PBE gives a two-dimensional structure of Sn₂CrWTe₆ (in the Ge₂CrWTe₆ lattice) a work function of 4.39 eV.

BLYP predicts that a two-dimensional structure of SnMoTe₄ (remark: doubtful) has a work function of 4.18 eV.

PW91 predicts that a two-dimensional structure of TaWS₂Se₂ (in-plane εxx = εyy = +0.5%) (remark: doubtful) has a work function of 5.73 eV.

r2SCAN+rVV10 gives a sheet of NbWTe4 a work function of 5.11 eV.

PBEsol predicts that a two-dimensional structure of NbWS₂Se₂ (in-plane εxx = εyy = +1.5%) (remark: doubtful) has a work function of 5.84 eV.

r2SCAN gives a sheet of VSnSe4 a work function of 5.73 eV.

PBEsol predicts that a two-dimensional structure of HfSeTe (in-plane εxx = εyy = +0.75%) has a work function of 4.80 eV.

LDA gives a two-dimensional structure of iron(II) bromide (in-plane εxx = εyy = +4%) a work function of 5.15 eV.

PBEsol predicts that a two-dimensional structure of HfMoSe₂Te₂ (remark: doubtful) has a work function of 4.59 eV.

PBE predicts that a sheet of HfNbS4 (+2% biaxial strain in its plane) has a work function of 5.42 eV.

MS2 predicts that a sheet of FeBi2Se4 (+6% biaxial strain in its plane) has a work function of 5.37 eV.

LDA predicts that a two-dimensional structure of SnIn₂Te₄ (in the SnSc₂Te₄ lattice) has a work function of 5.18 eV.